First-principles data

CaMnF6 (R-3), -4.5% uniaxial strain along [0001], other dimensions held by SevenNet-l3i5 (machine-learned potential) (remark: without LO-TO splitting) => highest zone-center phonon frequency 594 cm-1